DFT results

bare (0001)-oriented ruthenium surface, surface Ru atom (bonded to 9 Ru, and to Se of the adsorbate; level with the adsorbate-free surface's top heavy atom) beside intact adsorbed H2Se, θ = 0.99 nm⁻²
functional: r2SCAN ΔSCF on r2SCAN+rVV10 geometries
remark: its lab check passed, but had no case like this; at best metastable, as a reacted form is lower
BE(Ru 3d5/2) relative to the Fermi edge with single-line experimental calibration: 279.72 eV
ΔEB(Ru 3d5/2) relative to the substrate line: -0.28 eV
Ru 3d5/2 BE shift from the substrate line (initial-state part only): -0.29 eV
relaxation contribution to the Ru 3d5/2 chemical shift with respect to the substrate peak: 0.01 eV